First-principles data

When the (101) facet of tetragonal MgY₈S₄ (I4/m) (7.3 Å film) is calculated with DFT-PBEsol, the density of states within about 0.2 eV of the Fermi level is 0.900 states/eV per atom.
When the (10-10) surface of CaMgCu (P-62m) (19.5 Å film) is calculated with hybrid DFT (HSE06) (remark: doubtful), the density of states within about 0.2 eV of the Fermi level is 0.464 states/eV per atom.
When the (10-10) facet of hexagonal ScNi₂Sb (P6₃/mmc) (10.9 Å film) is calculated with SG4, the density of states within about 0.2 eV of the Fermi level is 0.680 states/eV per atom.
When the (110) facet of tetragonal Ba₃Mg₄La (P4/mmm) (14.6 Å film) is calculated with r2SCAN+D3(BJ)-ATM, the density of states within about 0.2 eV of the Fermi level is 1.065 states/eV per atom.
We ran hybrid DFT (HSE06) on orthorhombic Ru₃CuAl₆ (Amm2) and found that its density of states within about 0.2 eV of the Fermi level is 0.253 states/eV per atom.
When the (010) surface of Ni3AgSn3 (Cm) (6.1 Å film) is calculated with DFT (r2SCAN), the density of states within about 0.2 eV of the Fermi level is 0.532 states/eV per atom.
When rhombohedral BaAu₂Sn (R-3m) is calculated with rMS-RPBEl, the density of states within about 0.2 eV of the Fermi level is 0.430 states/eV per atom and the mean Fermi velocity is 7.062 10⁵ m/s.
We ran WC on the (100) facet of monoclinic Zr₃Ga₇ (C2/m) (15.0 Å film) and found that its density of states within about 0.2 eV of the Fermi level is 0.412 states/eV per atom.